DFT results

Formula & Symmetry & System & Theory & Remark & Density of states within about 0.4 eV of the Fermi level [states/eV per atom] \\
\hline
TaWO$_{4}$ & Cmmm, #65 & - & LDA (VWN) & doubtful: the cell's symmetry or starting geometry may have kept it from a lower structure & 0.416 \\
Hf$_{3}$Zr$_{2}$N$_{5}$ & C2/m, #12 & oxygen substituting for nitrogen (site 2 of 3), 1 in 15 & DFT (LDA) & - & 0.318 \\
CuAl$_{5}$ & Cmmm, #65 & - & DFT (PBE) & - & 0.349 \\
Sn2Ge2S4Te3Se & - & sheet & DFT (PBEsol) & - & 0.419 \\